First-principles data

1. Ta2TiVFe2 in C2/m: HSE06 bulk modulus B0 224 GPa
2. Cd2Ge2P3As in C2, monoclinic: PBEsol bulk modulus B0 70 GPa
3. Cu2SiSeTe2 in Cmc21, orthorhombic: PBEsol bulk modulus B0 64 GPa
4. Ca5Ag4Zn in P4/mmm, tetragonal: MACE-MPA-0 (machine-learned potential) bulk modulus B0 31 GPa